When SnAg₂Au (Fm3̄m) (on the lattice of LiAg2Sn) is calculated with PET-MAD-S 1.6 (machine-learned potential), the C11 is 100.7 GPa, the C12 is 120.1 GPa and the C44 is 46.79 GPa.
We ran DFT-PBEsol on SiC (Cm) (remark: doubtful: it includes the strain energy of another functional's geometry) and found that its E_f is 0.45 eV/atom. Experiment gives SiC (phase not stated) a formation enthalpy of -65.3 kJ/mol, or -0.338 eV/atom (298 K, marked uncertain).
We ran MACE-MPA-0 (machine-learned potential) on RuZrSr₂O₆ (C2/m) and found that its lowest zone-centre optic mode frequency (negative when imaginary) is 60.21 cm-1.
We ran MACE-MPA-0 (machine-learned potential) on Al₆Ti₅Rh (P4/mmm) and found that its C44 is 115.6 GPa, its Voigt-Reuss-Hill Poisson ratio ν_VRH is 0.269, its polycrystalline longitudinal sound velocity is 7.135 km s⁻¹, its v_t (polycrystal) is 4.013 km s⁻¹ and its Debye temperature from elastic constants is 530.1 K.